First-principles data

Within DFT (r2SCAN), Cs2PdTeO6 (space group P-3m1) (remark: doubtful) is found to have a hole effective mass mh* harmonically averaged over directions of 5.727 m_0.
Neutral B in an interstitial position in VGe2 (space group #139) (27-atom supercell, V-rich conditions) was studied in DFT-LDA (remark: doubtful: it includes the strain energy of another functional's geometry), where its formation energy equals 0.67 eV.
Yb2CoNi3Si4 (space group #21) was studied in DFT (PBEsol), where its near-EF spin polarization equals 1.49 %, its highest spin moment of any atom equals 0.368 μB and its mixing energy relative to YbNi2Si2 and YbCo2Si2 in the I4/mmm structure equals 9.499 meV/atom.
Hf3Zr2C5 (space group #139) was studied in hybrid DFT (HSE06) (remark: doubtful: it includes the strain energy of another functional's geometry), where its heat of formation equals -1.04 eV per atom.
The (110) surface of LaCoPdSb2 (space group P4/nmm) (9.0 Å film) was studied in HSE12s, where its D(E) averaged from about 0.2 eV below to about 0.2 eV above EF equals 0.501 states/eV per atom.
Within hybrid DFT (HSE06), the (110) surface of CoNiGe (space group Pmc21) (10.0 Å film) (remark: doubtful) is found to have a work function of 4.71 eV.
A (110) slab of Sc3ZnAl2 (space group #123) (9.3 Å thin film) was studied in hybrid DFT (HSE06) (remark: doubtful: it includes the strain energy of another functional's geometry), where its surface energy per unit area equals 1.40 J m-2.
MnCr2Se4 (space group #2) was studied in DFT (r2SCAN), where its calculated max. energy gap near EF equals 0.532 eV and its calculated HOMO-LUMO gap equals 0.532 eV.